DFT results

MACE-MPA-0 (machine-learned potential) gives Hf2TaMoGe2 (space group Pmc2_1, #26) a transverse speed of sound in a polycrystal of 2.731 km/s and an elastic Debye temperature of 348.6 K.